O vacancy with added NH near the interface of amorphous HfO₂ on amorphous SiO₂, 1.2 Å into the amorphous HfO2 from interface 1
functional: TASK
remark: one site in one model; a metastable level in HSE06; the passivant doesn't stay bonded at the defect; the defect moves or rebonds away from this site; includes a wider rearrangement of the stack; an unsure charge correction; its depth differs with its charge; the same calculation in HSE06 missed its lab check
E(+5/+4) − EV, with EV of amorphous HfO₂: 1.95 eV